Calculated properties

1. Si in Fd-3m, under a constant hydrostatic tension of 2 GPa, in shear on (111) along [11-2], other stresses relaxed, stress and strain counted from the hydrostatic state: r2SCAN ε$_⊥$ (normal to the slip plane) at shear strain γ = 21% 0.1 %, ε$_⊥$ (normal to the slip plane) at shear strain γ = 24.5% 0.0 %, ε$_⊥$ (normal to the slip plane) at shear strain γ = 28% -0.3 %, ε$_⊥$ (normal to the slip plane) at shear strain γ = 31.5% -0.5 %, ε$_⊥$ (normal to the slip plane) at shear strain γ = 35% -0.9 %, ε$_⊥$ (normal to the slip plane) at shear strain γ = 38.5% -1.3 %
2. titanium mononitride in #225, (110)[1$\bar{1}$0] shear at a constant hydrostatic pressure of 4 GPa, other stress components relaxed, stress and strain relative to the hydrostatic state: r2SCAN (remark: past the first instability in r2SCAN) ε$_⊥$ (normal to the slip plane) at shear strain γ = 14% 2.8 %, ε$_⊥$ (normal to the slip plane) at shear strain γ = 17.5% 4.4 %, ε$_⊥$ (normal to the slip plane) at shear strain γ = 21% 6.2 %, ε$_⊥$ (normal to the slip plane) at shear strain γ = 24.5% 8.2 %, ε$_⊥$ (normal to the slip plane) at shear strain γ = 28% 10.3 %
3. ruthenium metal in #194, sheared along [1$\bar{1}$00] on (0001) with all other stress components relaxed to a constant 2 GPa hydrostatic tension, stress and strain in excess of their hydrostatic values: r2SCAN ε$_⊥$ (normal to the slip plane) at shear strain γ = 1.4% 0.0 %, ε$_⊥$ (normal to the slip plane) at shear strain γ = 3.5% 0.1 %, ε$_⊥$ (normal to the slip plane) at shear strain γ = 7% 0.4 %, ε$_⊥$ (normal to the slip plane) at shear strain γ = 10.5% 0.9 %, ε$_⊥$ (normal to the slip plane) at shear strain γ = 12.2% 1.1 %, ε$_⊥$ (normal to the slip plane) at shear strain γ = 14% 1.4 %
4. cobalt disilicide in #225, cubic fluorite, shear plane (001), shear direction [110], all other σ$_{ij}$ = 0: r2SCAN (remark: the structure may change to another form before the highest stress; past the first instability in r2SCAN) ε$_⊥$ (normal to the slip plane) at shear strain γ = 14.9% -1.5 %, ε$_⊥$ (normal to the slip plane) at shear strain γ = 15.8% -1.6 %, ε$_⊥$ (normal to the slip plane) at shear strain γ = 17.5% -1.6 %, ε$_⊥$ (normal to the slip plane) at shear strain γ = 21% -1.6 %, ε$_⊥$ (normal to the slip plane) at shear strain γ = 24.5% -1.4 %, ε$_⊥$ (normal to the slip plane) at shear strain γ = 28% -1.0 %
5. cerium dioxide in #225, cubic fluorite, shear plane (111), shear direction [11$\bar{2}$], all other σ$_{ij}$ = 0: r2SCAN (remark: past the first instability in r2SCAN) ε$_⊥$ (normal to the slip plane) at shear strain γ = 21% 3.6 %, ε$_⊥$ (normal to the slip plane) at shear strain γ = 24.5% 4.3 %, ε$_⊥$ (normal to the slip plane) at shear strain γ = 28% 4.8 %, ε$_⊥$ (normal to the slip plane) at shear strain γ = 31.5% 4.6 %, ε$_⊥$ (normal to the slip plane) at shear strain γ = 35% 3.2 %
6. lithium tantalate in #161, LiNbO$_3$ prototype, fully relaxed shear in the (0001)[1$\bar{1}$00] slip system: r2SCAN ε$_⊥$ (normal to the slip plane) at shear strain γ = 15.8% 2.1 %, ε$_⊥$ (normal to the slip plane) at shear strain γ = 17.5% 2.6 %
7. aluminum nitride in #186, ordered substitutional alloy with Be occupying 1/8 of the Al sites, wurtzite-type, uncharged Al$_7$BeN$_8$ cell in space group P3m1, under pure shear stress along [$\bar{1}$2$\bar{1}$0] on (10$\bar{1}$0), remaining stresses relaxed: r2SCAN ε$_⊥$ (normal to the slip plane) at shear strain γ = 21% 1.5 %, ε$_⊥$ (normal to the slip plane) at shear strain γ = 23.2% 1.9 %, ε$_⊥$ (normal to the slip plane) at shear strain γ = 24.5% 2.2 %, ε$_⊥$ (normal to the slip plane) at shear strain γ = 26.2% 2.6 %, ε$_⊥$ (normal to the slip plane) at shear strain γ = 28% 2.8 %
8. gallium(III) oxide in #12, β-Ga₂O₃ prototype, setting b < c < a, β = 104°, shear in the (001)[010] slip system, other σ$_{ij}$ = 0: r2SCAN ε$_⊥$ (normal to the slip plane) at shear strain γ = 14% 0.2 %
9. rhodium metal in #225, stretched equally in all directions within (110), thickness unconstrained: r2SCAN (remark: run without spin, though a magnetic state lies lower at the highest stress; past the first instability in r2SCAN) perpendicular strain ε$_⊥$ at an in-plane biaxial strain of 10% -4.4 %, perpendicular strain ε$_⊥$ at an in-plane biaxial strain of 12% -5.1 %, perpendicular strain ε$_⊥$ at an in-plane biaxial strain of 14% -6.0 %, perpendicular strain ε$_⊥$ at an in-plane biaxial strain of 16% -7.0 %, perpendicular strain ε$_⊥$ at an in-plane biaxial strain of 18% -8.2 %
10. RuAl in Pm-3m, in biaxial tension in (100), equal strains in the plane, free along its normal: r2SCAN (remark: run without spin, though a magnetic state lies lower at the highest stress) perpendicular strain ε$_⊥$ at an in-plane biaxial strain of 0.8% -0.7 %, perpendicular strain ε$_⊥$ at an in-plane biaxial strain of 2% -1.7 %, perpendicular strain ε$_⊥$ at an in-plane biaxial strain of 4% -3.2 %, perpendicular strain ε$_⊥$ at an in-plane biaxial strain of 6% -4.4 %, perpendicular strain ε$_⊥$ at an in-plane biaxial strain of 8% -5.5 %, perpendicular strain ε$_⊥$ at an in-plane biaxial strain of 10% -6.5 %
11. SiO2 in P3121, α-quartz structure, in biaxial tension in (11-20), equal strains in the plane, free along its normal: r2SCAN (remark: past the peak, where the crystal may have given way; past the first instability in r2SCAN) perpendicular strain ε$_⊥$ at an in-plane biaxial strain of 27% -19.2 %
12. gallium(III) arsenide in #216, ordered substitutional alloy with Zn occupying 1/8 of the Ga sites, charge-neutral Ga$_7$ZnAs$_8$ cell with F$\bar{4}$3m symmetry, sheared on the (111) plane in the [11$\bar{2}$] direction, remaining stresses relaxed to zero: r2SCAN ε$_⊥$ (normal to the slip plane) at shear strain γ = 42% -1.5 %, ε$_⊥$ (normal to the slip plane) at shear strain γ = 45.5% -1.9 %
13. gallium(III) nitride in #186, ordered substitutional alloy with Al occupying 1/6 of the Ga sites, wurtzite-type, uncharged Ga$_5$AlN$_6$ cell in space group P31m, under pure shear stress along [$\bar{1}$2$\bar{1}$0] on (10$\bar{1}$0), remaining stresses relaxed: r2SCAN ε$_⊥$ (normal to the slip plane) at shear strain γ = 21% 2.5 %, ε$_⊥$ (normal to the slip plane) at shear strain γ = 24.5% 3.1 %, ε$_⊥$ (normal to the slip plane) at shear strain γ = 28% 3.7 %, ε$_⊥$ (normal to the slip plane) at shear strain γ = 31.5% 4.1 %
14. nickel monosilicide in #62, MnP prototype, b < a < c setting, pure shear stress on (001) along [010], other strains free to relax: r2SCAN ε$_⊥$ (normal to the slip plane) at shear strain γ = 10.9% 3.4 %, ε$_⊥$ (normal to the slip plane) at shear strain γ = 11.4% 4.0 %, ε$_⊥$ (normal to the slip plane) at shear strain γ = 12.2% 5.0 %, ε$_⊥$ (normal to the slip plane) at shear strain γ = 14% 6.0 %
15. indium(III) phosphide in #216, fully relaxed (001)[100] shear deformation: r2SCAN ε$_⊥$ (normal to the slip plane) at shear strain γ = 1.4% 0.0 %, ε$_⊥$ (normal to the slip plane) at shear strain γ = 3.5% 0.1 %, ε$_⊥$ (normal to the slip plane) at shear strain γ = 7% 0.4 %, ε$_⊥$ (normal to the slip plane) at shear strain γ = 10.5% 1.0 %, ε$_⊥$ (normal to the slip plane) at shear strain γ = 14% 1.8 %, ε$_⊥$ (normal to the slip plane) at shear strain γ = 17.5% 2.8 %
16. Pt in Fm-3m, in shear on (111) along [-1-12], other stresses relaxed: r2SCAN (remark: a lower, probably false magnetic state was set aside; past the first instability in r2SCAN) ε$_⊥$ (normal to the slip plane) at shear strain γ = 7% 1.9 %, ε$_⊥$ (normal to the slip plane) at shear strain γ = 10.5% 3.5 %, ε$_⊥$ (normal to the slip plane) at shear strain γ = 12.2% 4.3 %, ε$_⊥$ (normal to the slip plane) at shear strain γ = 14% 5.1 %, ε$_⊥$ (normal to the slip plane) at shear strain γ = 15.8% 5.9 %, ε$_⊥$ (normal to the slip plane) at shear strain γ = 17.5% 6.7 %
17. tungsten disilicide in #139, C11b crystal, shear plane (013), shear direction [100], cell otherwise free to relax: r2SCAN ε$_⊥$ (normal to the slip plane) at shear strain γ = 19% 3.5 %, ε$_⊥$ (normal to the slip plane) at shear strain γ = 21% 4.4 %, ε$_⊥$ (normal to the slip plane) at shear strain γ = 24.5% 5.9 %
18. hafnium mononitride in #225, fully relaxed (001)[110] shear deformation: r2SCAN ε$_⊥$ (normal to the slip plane) at shear strain γ = 21% 1.5 %, ε$_⊥$ (normal to the slip plane) at shear strain γ = 24.5% 2.5 %, ε$_⊥$ (normal to the slip plane) at shear strain γ = 28% 4.0 %, ε$_⊥$ (normal to the slip plane) at shear strain γ = 31.5% 6.0 %
19. C in Fd-3m, in shear on (001) along [100], other stresses relaxed: r2SCAN ε$_⊥$ (normal to the slip plane) at shear strain γ = 1.4% 0.0 %, ε$_⊥$ (normal to the slip plane) at shear strain γ = 3.5% 0.1 %, ε$_⊥$ (normal to the slip plane) at shear strain γ = 7% 0.4 %, ε$_⊥$ (normal to the slip plane) at shear strain γ = 10.5% 0.9 %, ε$_⊥$ (normal to the slip plane) at shear strain γ = 14% 1.6 %, ε$_⊥$ (normal to the slip plane) at shear strain γ = 17.5% 2.4 %
20. aluminum in #225, fully relaxed (001)[100] shear deformation: r2SCAN ε$_⊥$ (normal to the slip plane) at shear strain γ = 1.4% 0.0 %, ε$_⊥$ (normal to the slip plane) at shear strain γ = 3.5% 0.2 %, ε$_⊥$ (normal to the slip plane) at shear strain γ = 7% 0.6 %, ε$_⊥$ (normal to the slip plane) at shear strain γ = 10.5% 1.4 %, ε$_⊥$ (normal to the slip plane) at shear strain γ = 14% 2.4 %
21. tungsten in #229, fully relaxed (112)[11$\bar{1}$] shear deformation: r2SCAN ε$_⊥$ (normal to the slip plane) at shear strain γ = 1.4% 0.1 %, ε$_⊥$ (normal to the slip plane) at shear strain γ = 3.5% 0.2 %, ε$_⊥$ (normal to the slip plane) at shear strain γ = 7% 0.7 %, ε$_⊥$ (normal to the slip plane) at shear strain γ = 10.5% 1.5 %, ε$_⊥$ (normal to the slip plane) at shear strain γ = 14% 2.4 %, ε$_⊥$ (normal to the slip plane) at shear strain γ = 17.5% 3.2 %
22. silicon nitride in #176, beta-Si$_3$N$_4$ lattice, stretched by the same strain along two orthogonal axes in (11$\bar{2}$0), thickness free to change: r2SCAN perpendicular strain ε$_⊥$ at an in-plane biaxial strain of 12% -8.4 %, perpendicular strain ε$_⊥$ at an in-plane biaxial strain of 14% -9.9 %, perpendicular strain ε$_⊥$ at an in-plane biaxial strain of 16% -11.5 %
23. ZrB2 in P6/mmm, AlB2-type structure, in shear on (0001) along [2-1-10], other stresses relaxed: r2SCAN ε$_⊥$ (normal to the slip plane) at shear strain γ = 21% 5.6 %
24. STO in #221, cubic perovskite phase, pure shear stress on the (001) plane in the [100] direction: r2SCAN (remark: in r2SCAN the structure is unstable, or nearly so, even before it's strained) ε$_⊥$ (normal to the slip plane) at shear strain γ = 1.4% 0.0 %, ε$_⊥$ (normal to the slip plane) at shear strain γ = 3.5% 0.0 %, ε$_⊥$ (normal to the slip plane) at shear strain γ = 7% 0.2 %, ε$_⊥$ (normal to the slip plane) at shear strain γ = 10.5% 0.4 %, ε$_⊥$ (normal to the slip plane) at shear strain γ = 14% 0.9 %, ε$_⊥$ (normal to the slip plane) at shear strain γ = 17.5% 1.6 %